compound; theory; remark; result
glassy Co–B–C (76 at.% Co, 17 at.% B and 7 at.% C); r2SCAN; a learned potential made the glass; "density 8.270 g/cm³; mean coordination 11.8; mean bond length 2.378 Å; formation energy 0.113 eV/atom"
Ge–Si–Sb–S glass (43 at.% Ge, 15 at.% Si, 7 at.% Sb and 35 at.% S); r²SCAN+rVV10; a learned potential made the glass; "density 3.718 g/cm³; Young's modulus 44.8 GPa; mean coordination 3.21; mean bond length 2.380 Å; formation energy -0.168 eV/atom"
ZrTiLaOx glass (Zr:Ti:La = 50:30:20); r²SCAN+rVV10; a learned potential made the glass; "density 5.304 g/cm³; Young's modulus 112 GPa; mean coordination of the cations 6.39; mean bond length 2.176 Å; formation energy -3.60 eV/atom"
ZnGeAlOx glass (Zn:Ge:Al = 60:26:14); r²SCAN+rVV10; a learned potential made the glass; "density 4.904 g/cm³; Young's modulus 91.6 GPa; mean coordination of the cations 4.38; mean bond length 1.910 Å; formation energy -1.89 eV/atom"
ZnWGeOx glass (Zn:W:Ge = 67:20:13); r²SCAN+rVV10; a learned potential made the glass; "density 5.782 g/cm³; Young's modulus 69.3 GPa; mean coordination of the cations 4.47; mean bond length 1.928 Å; formation energy -1.82 eV/atom"
titanium aluminum oxide glass (Al/(Ti+Al) = 0.17); r²SCAN+rVV10; a learned potential made the glass; "density 3.829 g/cm³; Young's modulus 135 GPa; mean coordination of the cations 5.52; mean bond length 1.925 Å; formation energy -3.28 eV/atom"
amorphous Ge18Te67.2Se14.8; a learned potential; -; "density 5.190 g/cm³; number density 28.28 atoms/nm³; mean coordination 2.513"
Si-Ca-Mg-Al-O-N glass (cation ratio Si:Ca:Mg:Al = 74:14:7:5, N/(N+O) = 0.74); r²SCAN+rVV10; a learned potential made the glass; "density 2.998 g/cm³; Young's modulus 191 GPa; mean coordination of the cations 4.40; mean bond length 1.915 Å; formation energy -1.65 eV/atom"
SiTaOx glass (Si:Ta = 50:50); r²SCAN+rVV10; a learned potential made the glass; "density 4.958 g/cm³; Young's modulus 76.5 GPa; mean coordination of the cations 4.72; mean bond length 1.805 Å; formation energy -2.98 eV/atom"
amorphous Ge37Se63; r²SCAN+rVV10; a learned potential made the glass; "density 4.328 g/cm³; Young's modulus 19.2 GPa; mean coordination 2.71; mean bond length 2.393 Å; formation energy -0.192 eV/atom"
Ge–As–Sb–Se glass (15 at.% Ge, 5 at.% As, 30 at.% Sb and 50 at.% Se); r²SCAN+rVV10; a learned potential made the glass; "density 5.044 g/cm³; Young's modulus 21.8 GPa; mean coordination 2.70; mean bond length 2.580 Å; formation energy -0.133 eV/atom"
HfNbTaOx glass (Hf:Nb:Ta = 59:23:18); r²SCAN+rVV10; a learned potential made the glass; "density 7.906 g/cm³; Young's modulus 123 GPa; mean coordination of the cations 6.23; mean bond length 2.064 Å; formation energy -3.38 eV/atom"
ZrTiBiOx glass (Zr:Ti:Bi = 65:22:13); r²SCAN+rVV10; a learned potential made the glass; "density 5.697 g/cm³; Young's modulus 120 GPa; mean coordination of the cations 6.22; mean bond length 2.125 Å; formation energy -3.33 eV/atom"
Si-Y-B-O-N glass (cation ratio Si:Y:B = 45:35:20, N/(N+O) = 0.5); r²SCAN+rVV10; a learned potential made the glass; "density 3.763 g/cm³; Young's modulus 127 GPa; mean coordination of the cations 4.62; mean bond length 1.986 Å; formation energy -2.25 eV/atom"
Si-B-O-N glass (cation ratio Si:B = 79:21, N/(N+O) = 0.71); r²SCAN+rVV10; a learned potential made the glass; "density 2.764 g/cm³; Young's modulus 193 GPa; mean coordination of the cations 3.81; mean bond length 1.669 Å; formation energy -1.50 eV/atom"
silicon zirconium oxide glass (Si0.79Zr0.21O2); r²SCAN+rVV10; a learned potential made the glass; "density 2.739 g/cm³; Young's modulus 69.1 GPa; mean coordination of the cations 4.29; mean bond length 1.730 Å; formation energy -3.09 eV/atom"